First-principles data

| crystal | space group | method | remark | top zone-centre optical mode [cm-1] |
|---|---|---|---|---|
| InCrCN | P4/mmm | SevenNet-0 (machine-learned potential) | without LO-TO splitting | 556 |